{"formula": "α-quartz O2Si", "sg": "No. 154", "case": "complex formed by a Li interstitial and a C-on-O substitution, charge 0, C1 symmetry, local vibrational mode: the 2nd highest of 2 found about its light atoms, in a phonon gap", "xc": "RPBE at r²SCAN's lattice", "remark": "its lab check passed, but had no case like this; further local modes may be missing; may lie within the host's longitudinal optical band", "harmonic wavenumber [1/cm]": 889}
{"formula": "Cl-covered Si(001)-2×1", "case": "band of the Ge-Cl stretch of Cl bonded to Ge (one mode per cell) at the reacting site before the step SiCl2(g) + Cl* → SiCl3* (at a surface Ge atom next to Si), 2.4 nm² cell", "xc": "DFT-PBEsol", "harmonic wavenumber [1/cm]": 392}
{"formula": "NH2/NH-terminated β-Si3N4(0001) (6.0 NH2 nm⁻², 6.0 NH nm⁻²)", "case": "band of the symmetric N-H stretch of NH2 bonded to Hf and Si (one mode per cell) at the reacting site after the step N-H* + Hf(NEtMe)4 → N-Hf(NEtMe)3* + HNEtMe, simulation cell of 1.5 nm²", "xc": "rev-vdW-DF2", "remark": "such values missed their lab check in r2SCAN+rVV10; the product may have lower forms", "harmonic wavenumber [1/cm]": 3338}